anisotropic Eliashberg theory in r2SCAN run on La3Rh4Zn4 (Immm) finished: r2SCAN superconducting critical temperature from the anisotropic Eliashberg equations = 1.4 K
r2SCAN+U run on copper germanate (CuGeO3) (P21/c) finished: E(lowest collinear) − E(spin spiral) = 0.0 meV per magnetic atom, proportion of the spin-twist energy penalty cancelled by competing interactions = 45 %, spin-spiral turn angle between the closest neighbors that turn, measured from collinear alignment = 0.00 °, spin-spiral rotation angle per unit length = 0 ° per nm
DFT (r2SCAN) run on TaCo3 (Pmma) finished: ρ = 11.69 g/cc, signed distance to the hull of all other phases (positive above) = 103 meV/atom, crystal binding energy relative to isolated atoms = 5.53 eV atom⁻¹, electronic DOS g(EF) = 0.73 per eV per atom [observed: TaCo3 (α, Cu3Au type, Pm-3m): density 12.25 g/cm³ (X-ray density, metastable phase, X-ray diffraction)]
r2SCAN+U run on CaMnAl2O6 (C2/c) (remark: the magnetic order is undecided) finished: magnetization M = 0.30 Bohr magnetons per atom
r2SCANh run on Mo2O3 (Pbcn) finished: enthalpy of formation = -1.78 eV atom⁻¹
r2SCAN+rVV10 run on MnNb7Se14 (P-6) finished: E(lowest collinear) − E(spin spiral) = 0.0 meV per magnetic atom, spin-spiral rotation angle per unit length = 0 ° per nm, spin-spiral turn angle between the closest neighbors that turn, measured from collinear alignment = 0.00 °
DFT (r2SCAN) run on Ni8Pd(211) surface (I4/mmm) finished: surface energy = 2.25 J m-2
DFT (r2SCAN) run on NaRuO2F2 (I-42m) finished: max. atomic moment = 1.15 μ_B, μ_0M_s = 0.00 T, energy gain of the FM state over the most stable alternative spin configuration = -199.7 meV per magnetic atom
hybrid DFT (HSE06) run on Ni3B7O13Br (F-43c) finished: computed minimum direct band gap = 4.56 eV
r2SCAN+rVV10 run on magnesium phosphide (Mg3P2) (P42/nmc) finished: ρ = 2.07 g/cc, crystal binding energy relative to isolated atoms = 3.29 eV atom⁻¹ [observed: Mg3P2 (cubic, anti-Mn2O3 type, Ia-3): density 2.06 g/cm³]
r2SCAN+U run on SrNiHf2O6 (Pm) finished: max. atomic moment = 1.65 μ_B, μ_0M_s = 0.00 T, energy gain of the FM state over the most stable alternative spin configuration = -96 meV per magnetic atom
DFT (r2SCAN) run on BaTiHO2 (P63/mmc), nonmagnetic calculation finished: average volume per atom = 13.4 Å³/atom
PBEsol+DMFT at 600 K, paramagnetic run on Li2FeO3 (C2/m), double counting: following, bands: pbesol, kelvin: 600 finished: computed energy gap of the paramagnetic state from dynamical mean-field theory = 0.3 eV, maximum single-axis long-lived local moment of the paramagnetic phase from DMFT = 3.95 μ_B, maximum instantaneous local moment along a single axis (DMFT) = 4.06 μ_B
DFT (r2SCAN) run on Pd3B2 (P63/mmc) finished: enthalpy of formation = -0.01 eV atom⁻¹
a learned potential, quasi-harmonic to first order, on a structure that the potential relaxed and DFT didn't run on alpha-Al2O3 (R-3c) finished: thermal expansion coefficient along the c axis at 300 K from a machine-learned potential = 5.7 ×10⁻⁶ K⁻¹ [observed: linear thermal expansion coefficient 6.7 10⁻⁶/K (α (sapphire), single crystal, along c, 296 K)]
r2SCAN+U run on CuCoF3 (P-1) finished: ρ = 5.11 g/cc, signed distance to the hull of all other phases (positive above) = 37 meV/atom, electronic DOS g(EF) = 0.03 per eV per atom